First-principles data

Compound  Space group  Method  Average volume per atom [Å3/atom]
rock-salt BrCs  -  DFT-PBEsol  46.6
As₃In₆PSb₂  P3m1, trigonal  DFT-r2SCAN  24.3